Simulation summary

DFT-r2SCAN gives Sc3AlN2 in P63/mmc a bulk modulus K of 134 GPa. DFT-r2SCAN predicts that BeOs₃Y₂Si₄ in P4̄m2, no. 115 has a bulk modulus K of 160 GPa. r2SCAN+rVV10 gives Sn₂Ti₂Y₂KRbO₁₂ in P2₁, no. 4 a bulk modulus K of 113 GPa. r2SCAN+rVV10 gives lanthanum oxytelluride in I4/mmm, no. 139 a bulk modulus K of 75 GPa.